formula	symmetry	functional	volume [A^3/atom]
Lu2MgCrO6	P-1	r²SCAN+U	10.8
orthorhombic Sc3Zn9Al2	Immm	DFT-r2SCAN	16.2